Simulation summary

Compound	Symmetry	Case	Functional	Mean distance to the nearest neighbour [Å]	Distance between the film's outermost nuclei [Å]	Shortest distance between two atoms [Å]
Ag2 Cd1 Se1 Si1 Te3(010)	Cm	8.8-Å-thick slab	hybrid DFT (HSE06)	2.544	8.780	2.377